Calculated properties

At the PBEsol level, orthorhombic Cu2CdSiSe4 (space group Pmn21) (+2% uniaxial deformation along [100], cell otherwise fixed) shows a min. optical phonon freq. at Γ (imag. as negative) of 39.56 cm-1.
When unstrained CaO2 (tetragonal, I4/mmm) is measured, the refractive index is 1.895 (at 589 nm). At the r²SCAN+D4 level, CaO2 (space group C2/c) (+3% uniaxial strain along [010]) shows a min. optical phonon freq. at Γ (imag. as negative) of 173.7 cm-1, a one-third of the trace of the high-frequency dielectric tensor of 3.203 and a mean long-wavelength refractive index of 1.790.
At the rev-vdW-DF2 level, monoclinic AlBN2 (space group Pm) (at 5 gigapascals) shows a min. optical phonon freq. at Γ (imag. as negative) of 280.7 cm-1, an average κL at room temperature of 68.85 W/(m K) and an isotopically pure lattice thermal conductivity κ_pure at room temperature, averaged over x, y and z of 69.58 W/(m K).
At the optPBE-vdW level, monoclinic Ag2HgGeS3Te (space group Cm) (biaxially strained by +1.5% in the (001) plane) shows a min. optical phonon freq. at Γ (imag. as negative) of 12.93 cm-1.
At the PET-OMat-S (machine-learned potential) level, tetragonal WNi6Zn (space group P4/mmm) (biaxially strained by +2% in the (001) plane) shows a min. optical phonon freq. at Γ (imag. as negative) of 130.7 cm-1.
According to SevenNet-0 (machine-learned potential), hexagonal ScCu5 (space group P6/mmm) has a min. optical phonon freq. at Γ (imag. as negative) of -47.31 cm-1.
At the HSE06 level, trigonal W2TiSiC4 (space group P3m1) (+2% biaxial strain parallel to (0001), zero out-of-plane strain) shows a min. optical phonon freq. at Γ (imag. as negative) of 58.16 cm-1.
According to r²SCAN, Mg2CdZnO4 (space group P-4m2) (-1% uniaxial strain along [001]) has a min. optical phonon freq. at Γ (imag. as negative) of 80.04 cm-1, a one-third of the trace of the high-frequency dielectric tensor of 3.695 and a mean long-wavelength refractive index of 1.922.
At the r²SCAN level, TiSnGe2O8 (space group Imm2) shows a min. optical phonon freq. at Γ (imag. as negative) of 95.56 cm-1.
At the PBEsol level, InAl4SbAs4 (space group R3m) shows a min. optical phonon freq. at Γ (imag. as negative) of 36.63 cm-1.
At the r²SCAN level, tetragonal MgAg2SnTe4 (space group P-42m) shows a min. optical phonon freq. at Γ (imag. as negative) of 20.21 cm-1.
At the rVV10 level, HfSn2Te6 (space group P-3m1) (+2% biaxial strain in the (0001) plane, other dimensions held) shows a min. optical phonon freq. at Γ (imag. as negative) of 10.49 cm-1.
According to PET-OMat-S (machine-learned potential), In4Ga2As3Sb3 (space group P3m1) (+1% uniaxial strain along [1-100]) has a min. optical phonon freq. at Γ (imag. as negative) of 23.24 cm-1.
At the PET-OMat-S+D3(BJ) (machine-learned potential) level, rhombohedral ScIn3Se6 (space group R3m) shows a min. optical phonon freq. at Γ (imag. as negative) of -59.68 cm-1.
At the MACE-MPA-0 (machine-learned potential) level, rhombohedral Al3B2As4Sb (space group R3m) shows a min. optical phonon freq. at Γ (imag. as negative) of 43.79 cm-1.
According to r²SCAN, tetragonal CoPdCu2N (space group P4/mmm) has a min. optical phonon freq. at Γ (imag. as negative) of 121.0 cm-1.
According to PBEsol, orthorhombic MgHg3S3Te (space group Pmn21) has a min. optical phonon freq. at Γ (imag. as negative) of 20.21 cm-1.
According to MACE-MPA-0 (machine-learned potential), tetragonal CdCo2P2 (space group I4/mmm) (biaxially strained by +0.75% in the (100) plane) has a min. optical phonon freq. at Γ (imag. as negative) of 108.3 cm-1.
According to LDA, rhombohedral carbon (C) (space group R-3m) has a min. optical phonon freq. at Γ (imag. as negative) of 17.75 cm-1.
According to PET-OMAD-S (machine-learned potential), rhombohedral zinc sulfide (ZnS) (space group R3m) (+4.5% biaxial strain parallel to (0001), zero out-of-plane strain) has a min. optical phonon freq. at Γ (imag. as negative) of 58.18 cm-1.
At the PBEsol level, trigonal lithium aluminum telluride (LiAlTe2) (space group P-3m1) shows a min. optical phonon freq. at Γ (imag. as negative) of 93.98 cm-1, a one-third of the trace of the high-frequency dielectric tensor of 10.86, an average κL at room temperature of 2.239 W/(m K), a phonon thermal conductivity κph in the plane normal to c at room temperature of 2.789 W/(m K), a κL along the c axis at room temperature of 1.140 W/(m K) and an isotopically pure lattice thermal conductivity κ_pure at room temperature, averaged over x, y and z of 2.272 W/(m K).
At the PBEsol level, cubic Mn2RuSn (space group F-43m) (biaxially strained by -1% in the (111) plane) (remark: doubtful) shows a min. optical phonon freq. at Γ (imag. as negative) of 204.0 cm-1.
At the PBEsol level, orthorhombic cesium lead bromide (space group Pnma) shows a min. optical phonon freq. at Γ (imag. as negative) of 18.69 cm-1, a one-third of the trace of the high-frequency dielectric tensor of 4.087 and a mean long-wavelength refractive index of 2.022.
At the MACE-MPA-0 (machine-learned potential) level, trigonal Dy2O2Se (space group P-3m1) shows a min. optical phonon freq. at Γ (imag. as negative) of 92.67 cm-1.
At the PBEsol level, triclinic KCdSbI5Br (space group P1) shows a min. optical phonon freq. at Γ (imag. as negative) of 20.80 cm-1, a one-third of the trace of the high-frequency dielectric tensor of 4.798 and a mean long-wavelength refractive index of 2.190.
At the rVV10 level, monoclinic Sn2TaSe4Te2 (space group C2/m) shows a min. optical phonon freq. at Γ (imag. as negative) of -76.74 cm-1.
At the r²SCAN level, SiS2 (space group C2221) shows a min. optical phonon freq. at Γ (imag. as negative) of -44.68 cm-1, a one-third of the trace of the high-frequency dielectric tensor of 4.827 and a mean long-wavelength refractive index of 2.197.
According to PBEsol, tetragonal RbCs2TeH (space group P4/mmm) has a min. optical phonon freq. at Γ (imag. as negative) of 25.87 cm-1, a one-third of the trace of the high-frequency dielectric tensor of 4.360 and a mean long-wavelength refractive index of 2.088.
At the HSE06 level, CdSnCl6 (space group R-3) shows a min. optical phonon freq. at Γ (imag. as negative) of 59.98 cm-1.
According to HSE06+D3(BJ), rhombohedral Na2PtI6 (space group R-3) ([11-20] axis strained uniaxially by -1.5%) has a min. optical phonon freq. at Γ (imag. as negative) of 37.85 cm-1.
According to PBEsol, hexagonal TlAgS (space group P-6m2) has a min. optical phonon freq. at Γ (imag. as negative) of 55.43 cm-1.
At the PET-MAD-S 1.6 (machine-learned potential) level, BaAg2As2 (space group P4/mmm) shows a min. optical phonon freq. at Γ (imag. as negative) of 67.07 cm-1.